DFT results

1. V2Mo3Cr4 (P-3m1): DFT (r2SCAN) formation energy per atom 0.08 eV/atom
2. rhombohedral AgBr$_3$(11$\bar{2}$0) surface (No. 166), 12.5 Å film: HSEsol calculated minimum direct band gap 1.370 eV
3. orthorhombic Cu$_2$O$_3$ (No. 43), Pd on the Cu site, 1 in 12: DFT (r2SCAN) calculated energy separation between the highest filled and lowest empty states 0.000 eV
4. monoclinic V$_2$WSi$_5$Ge (No. 5): DFT-LDA (remark: doubtful: it includes the strain energy of another functional's geometry) formation energy per atom -0.43 eV/atom
5. orthorhombic MgCdSSe(100) surface (No. 31), 8.3 Å film: MGGAC E$_{vac}$ − E$_{CBM}$ 3.38 eV
6. trigonal Y$_6$PdBi$_2$ (No. 157), neutral vacant Bi site, 27-atom cell: DFT (r2SCAN) average outward displacement of the defect's nearest neighbors 0.025 angstrom, maximum host-atom displacement 0.124 angstrom
7. tetragonal ScSi$_2$NbO$_8$ (No. 82), neutral vacant Nb site, 48-atom cell, from the pure elements: DFT (r2SCAN) formation energy 17.72 eV
8. tetragonal MnRu$_5$Al$_4$ (No. 123): DFT (r2SCAN) cell length a 2.978 angstrom, lattice parameter c 14.96 angstrom
9. cubic TaCoNiAl(110) surface (No. 216), 6.3 Å film: hybrid DFT (HSE06) calculated band gap 0.00 eV
10. hexagonal ScTiNi(10$\bar{1}$0) surface (No. 189), 3.6 Å film: DFT (PBEsol) mean density of states in a window of roughly ±0.2 eV centred on E$_F$ 1.297 states/eV per atom, near-E$_F$ spin polarization 45.08 %, maximum spin magnetic moment on a single atom 0.565 μB
11. monoclinic Cd$_2$Hg$_3$Se$_2$TeS$_2$ (No. 6): sX-LDA (remark: doubtful: it includes the strain energy of another functional's geometry) formation energy referenced to the R3m phases of Cd$_2$Hg$_3$Se$_2$Te$_3$ and Cd$_2$Hg$_3$Se$_2$S$_3$ 15.58 meV/atom
12. Pt$_4$Ni$_4$Ga, (100) slab, about 8 Å thick (on the ordered crystal's own axes), with Co for the outermost Ni: DFT-LDA mean density of states in a window of roughly ±0.2 eV centred on E$_F$ 1.402 states/eV per atom, near-E$_F$ spin polarization -59.25 %, maximum spin magnetic moment on a single atom 1.767 μB
13. tetragonal InAlSb$_2$ (No. 115): hybrid DFT (HSE06) atomic volume 32.1 Å³/atom
14. La2Pd2Sn (P4/mbm), (100) surface, 15.6 Å film: r2SCAN+SOC E$_{surf}$ 1.18 J m⁻²
15. tetragonal Rh$_4$PtGa$_5$(110) surface (No. 123), 6.2 Å film: GAM mean density of states in a window of roughly ±0.2 eV centred on E$_F$ 0.514 states/eV per atom
16. orthorhombic Hf$_5$Ga$_2$Sb (No. 69): DFT (r2SCAN) mean density of states in a window of roughly ±0.4 eV centred on E$_F$ 0.916 states/eV per atom